DFT results

AMSET without the carriers' screening of phonons (r2SCAN's bands fitted to HSE06's, with spin-orbit coupling) run on MgHgSe2 (space group Pmn21) finished: electron mobility at 600 K (AMSET) = 75 cm² V⁻¹ s⁻¹, AMSET power factor at 600 K and optimal electron doping = 2.6 μW/(cm K²), AMSET thermopower at n = 10¹⁹ cm⁻³ and T = 600 K = -158 uV/K, maximum n-type thermoelectric figure of merit at 600 K for an assumed κL = 0.14, μe (AMSET, 600 K, second-best axis) = 72 cm² V⁻¹ s⁻¹, intrinsic electron–polar-phonon scattering rate at 600 K = 143.2 per ps
AMSET without the carriers' screening of phonons (r2SCAN's bands fitted to HSE06's, with spin-orbit coupling) run on Tl₂HfTe₃ (space group #11) finished: electron mobility at 600 K (AMSET) = 11 cm² V⁻¹ s⁻¹, AMSET power factor at 600 K and optimal electron doping = 7.1 μW/(cm K²), AMSET thermopower at n = 10¹⁹ cm⁻³ and T = 600 K = -201 uV/K, maximum n-type thermoelectric figure of merit at 600 K for an assumed κL = 0.35, μe (AMSET, 600 K, second-best axis) = 3 cm² V⁻¹ s⁻¹, intrinsic electron–polar-phonon scattering rate at 600 K = 230.2 per ps